compound & space group & system & method & largest shift of a host atom [Å] \\
\hline
K$_2$IrF$_6$ & P$\bar{3}$m1 & neutral interstitial F, 27-atom supercell & r2SCAN meta-GGA & 0.807 \\
In$_3$NP$_2$ & P3m1 & neutral In vacancy (next to 1 N), +0.8% biaxial strain in the (0001) plane (cubic {111}), 24-atom supercell & DFT (PBEsol) & 0.391 \\
Sr$_4$SnO$_6$ & R$\bar{3}$c & neutral interstitial Sr, 44-atom supercell & r2SCAN meta-GGA & 1.203 \\
KZrF$_5$ & Immm & neutral O at an interstitial site, 28-atom supercell & HSE06 hybrid DFT & 0.989 \\
Cd5STe4 & Cm & neutral Cu interstitial, 30-atom cell & r2SCAN meta-GGA & 0.204 \\
Pt$_7$Ni & Fm$\bar{3}$m & neutral O at an interstitial site, 32-atom supercell & DFT (PBEsol) & 0.260 \\
In$_2$Al$_3$N$_5$ & I$\bar{4}$m2 & neutral O at an interstitial site, 50-atom supercell & r2SCAN meta-GGA & 0.702 \\
D019 Co$_3$Pt & P6$_3$/mmc & neutral C at an interstitial site, 24-atom supercell & DFT (PBEsol) & 0.106 \\